First-principles data

Crystal, Symmetry, Case, Theory, Remark, Result
Mg₃PtAl₃Ge₂, P6̄2m, "antimony-for-germanium substitution, 1-in-6 replacement", MS-PBEl, doubtful: it includes the strain energy of another functional's geometry, substitutional energy 0.23 eV
TiMo₈, C2/m, -, r2SCAN+SOC, doubtful: it includes the strain energy of another functional's geometry, ΔEf -0.09 eV/atom
Al₃GaS₄Se₂, Cm, -, DFT (PBEsol), -, shear sound speed (polycrystalline) 2.534 km/s; Debye temperature from elastic constants 289.0 K
RhPtNi₂(110) slab, P4mm, 3.8 Å thick layer, DFT (PBEsol), -, surface energy σ 2.50 J/m²
La₄Pt₃Cu, Pmm2, "palladium-for-platinum substitution (site 3 of 3), 1-in-12 replacement", DFT (r2SCAN), -, density of states within about 0.4 eV of the Fermi energy 0.776 states/eV per atom
Mo2P3, C2/m, -, PET-OMat-S (machine-learned potential), -, ΔEf -0.51 eV/atom
MgHfZn11, P-1, "Ga substituting for Zn (next to 10 Zn), 1 in 22", optB88-vdW, doubtful: it includes the strain energy of another functional's geometry, substitutional energy 0.34 eV
CaY₂Pd, P4/mmm, "neutral calcium monovacancy, 32 atoms per supercell, pure elements as reference", DFT (r2SCAN), -, formation enthalpy 1.15 eV
Nb₂CuC(112̄0) slab, P6₃/mmc, 7.8 Å thick layer, r2SCAN+SOC, -, density of states within about 0.2 eV of the Fermi energy 0.674 states/eV per atom
KHgSe, -, "(001) film, around 7 Å in thickness, indices relative to the ordered structure's axes, outermost K exchanged for Tl", DFT (LDA), -, valence band maximum below the vacuum level 4.52 eV
Ga₆Al₁₅Si₂P₁₉, Cm, closely spaced dopants, DFT (r2SCAN), -, lattice parameter along the a axis 6.699 Å; unit-cell parameter b 11.60 Å; c-axis lattice parameter 22.51 Å; minimum Si–Si separation 3.867 Å
Zr3Ti3Ge2Si, P31m, "neutral Ti vacancy, 27-atom cell, from the pure elements", DFT (PBEsol), -, formation enthalpy 3.20 eV
Ta₆GeSe₁₁, P3, distant pair, DFT (LDA), doubtful: it includes the strain energy of another functional's geometry, energy change ΔE on forming the pair from isolated defects -0.603 eV
Ag₂AlAsS₄, P1, -, GW (G0W0@r2SCAN), -, computed maximum gap around the Fermi energy 1.938 eV; computed energy gap between occupied and unoccupied states 1.938 eV
Cs₂TiF₄Cl₂(010) slab, C2/m, 13.7 Å thick layer, DFT (LDA), -, valence band maximum below the vacuum level 7.31 eV
Sr₆AlGa₃As₈, P1, -, hybrid DFT (HSE06), -, volume per atom 27.1 A^3/atom